[r2SCAN+rVV10] In2Se (P-3m1): density ρ = 6.39 g/cm3, E_compound − E_competing phases = 47 meV/atom, E_coh = 3.04 eV atom⁻¹, density of states at the Fermi level = 0.29 per eV per atom; vs expt.: In2Se (phase not stated): density 6.17 g/cm³
[DFT (r2SCAN)] Zr2TiN3 (Immm): density ρ = 6.68 g/cm3, E_compound − E_competing phases = 63 meV/atom, E_coh = 6.96 eV atom⁻¹, density of states at the Fermi level = 0.38 per eV per atom
[DFT (r2SCAN)] eta-Ni2W4C: density ρ = 16.15 g/cm3, E_compound − E_competing phases = 2 meV/atom, E_coh = 7.04 eV atom⁻¹, density of states at the Fermi level = 0.53 per eV per atom
[DFT (r2SCAN)] ScHfN2 (P4/mmm): density ρ = 9.14 g/cm3, E_compound − E_competing phases = -5 meV/atom, E_coh = 7.10 eV atom⁻¹, density of states at the Fermi level = 0.21 per eV per atom
[r2SCAN+rVV10] BiAl2As (P-4m2, No. 115): density ρ = 5.21 g/cm3, E_compound − E_competing phases = 77 meV/atom, E_coh = 3.50 eV atom⁻¹
[hybrid DFT (HSE06)] Hg4Te3S (P-43m, No. 215): density ρ = 7.68 g/cm3, E_compound − E_competing phases = 26 meV/atom
[DFT (r2SCAN)] Sc3Se2S (Immm, No. 71): density ρ = 4.61 g/cm3, E_compound − E_competing phases = 47 meV/atom, E_coh = 5.25 eV atom⁻¹, density of states at the Fermi level = 0.50 per eV per atom
[r2SCAN+rVV10] SnPdSe2 (Pmn2_1, No. 31): density ρ = 7.32 g/cm3, E_compound − E_competing phases = 30 meV/atom, E_coh = 3.76 eV atom⁻¹, density of states at the Fermi level = 0.23 per eV per atom
[r2SCAN+rVV10] NaGaTe2 (I4/mcm): density ρ = 5.08 g/cm3, E_compound − E_competing phases = -2 meV/atom, E_coh = 2.99 eV atom⁻¹
[r2SCAN+rVV10] Cd3Te2Se (Cc, No. 9): density ρ = 5.73 g/cm3, E_compound − E_competing phases = 7 meV/atom, E_coh = 2.52 eV atom⁻¹
[r2SCAN+rVV10] Sc5Sb4S (I4/m, No. 87): density ρ = 5.23 g/cm3, E_compound − E_competing phases = 42 meV/atom, E_coh = 4.83 eV atom⁻¹, density of states at the Fermi level = 0.26 per eV per atom
[DFT (r2SCAN)] LiTaTeO6 (P-31c): density ρ = 7.22 g/cm3, E_compound − E_competing phases = -15 meV/atom, E_coh = 5.27 eV atom⁻¹
[r2SCAN+rVV10] CuPt-ordered In2SbAs: density ρ = 5.64 g/cm3, E_compound − E_competing phases = 27 meV/atom, E_coh = 3.04 eV atom⁻¹, density of states at the Fermi level = 0.01 per eV per atom
[DFT (r2SCAN)] Cd5Se4S (P3m1, No. 156): density ρ = 5.38 g/cm3, E_compound − E_competing phases = 5 meV/atom, E_coh = 2.61 eV atom⁻¹
[r2SCAN+U] Ca2W3O8 (Cm): density ρ = 7.69 g/cm3, E_compound − E_competing phases = 170 meV/atom
[DFT (r2SCAN)] Hf5C4N (R-3m, No. 166): density ρ = 12.84 g/cm3, E_compound − E_competing phases = 12 meV/atom, E_coh = 8.00 eV atom⁻¹, density of states at the Fermi level = 0.15 per eV per atom
[r2SCAN+rVV10] BaTiN2 (P4/nmm): density ρ = 5.60 g/cm3, E_compound − E_competing phases = -117 meV/atom, E_coh = 5.77 eV atom⁻¹
[r2SCAN+rVV10] Ca2CuBe2P3 (P63/mmc): density ρ = 3.12 g/cm3, E_compound − E_competing phases = 26 meV/atom, E_coh = 4.26 eV atom⁻¹, density of states at the Fermi level = 0.05 per eV per atom
[DFT (r2SCAN)] FeRh4Si2 (R-3m): density ρ = 9.11 g/cm3, E_compound − E_competing phases = 0 meV/atom, E_coh = 5.79 eV atom⁻¹, density of states at the Fermi level = 0.30 per eV per atom
[r2SCAN+rVV10] Ho2O2CN2 (P-3m1, No. 164): density ρ = 7.05 g/cm3, E_compound − E_competing phases = -67 meV/atom
[DFT (r2SCAN)] Y6CdIn5 (Immm): density ρ = 6.40 g/cm3, E_compound − E_competing phases = 11 meV/atom, E_coh = 3.73 eV atom⁻¹, density of states at the Fermi level = 0.49 per eV per atom
[r2SCAN+rVV10] Al2AgAsSe2 (I-4m2, No. 119): density ρ = 4.59 g/cm3, E_compound − E_competing phases = 37 meV/atom, E_coh = 3.84 eV atom⁻¹
[DFT (r2SCAN)] Y3ScS6 (Pnnm): density ρ = 3.98 g/cm3, E_compound − E_competing phases = 13 meV/atom, E_coh = 5.76 eV atom⁻¹
[r2SCAN+rVV10] Rb2BaBr4 (I-42d): density ρ = 4.24 g/cm3, E_compound − E_competing phases = -3 meV/atom, E_coh = 3.64 eV atom⁻¹